adsorbate-free Si(100) with dimers buckled in a p(2×2) pattern relative to a-SiO<sub>2</sub> (OH coverage 4.1 nm⁻²), initial uptake of PCl3 with no inhibitor, 10 Pa precursor partial pressure
functional: transition-state theory on HSE06-D3(BJ)//r2SCAN+rVV10 (no better than guessing on published processes)
remark: r2SCAN+rVV10 missed its lab check on sticking probabilities; first steps on ideal surfaces, not a film's selectivity; one patch of a glass that a learned potential made; the slab has a lower form; this approach missed its lab check on selectivity; uptake on bare Si may be too high
log10 of the uptake-rate selectivity for bare Si over SiO<sub>2</sub> at 400 °C: 11.0
log10 of the uptake-rate selectivity for bare Si over SiO<sub>2</sub> at 500 °C: 10.0
log10 of the uptake-rate selectivity for bare Si over SiO<sub>2</sub> at 600 °C: 9.2